formula	functional	remark	result
N diffusion along the (11-21)[1-100] symmetric tilt grain boundary in hcp Ru	RPBE	the same calculation in r2SCAN missed its lab check	migration barrier of the interstitial N (along [1-100]) 0.83 eV; migration barrier of the interstitial N (along [11-2-6]) 0.83 eV
nitrogen diffusing along a symmetric Σ3 (111)[1$\bar{1}$0] tilt boundary in FCC rhodium	PBEsol	the same calculation in r2SCAN missed its lab check	migration barrier of the interstitial N (along [1-10]) 1.24 eV; migration barrier of the interstitial N (along [11-2]) 1.24 eV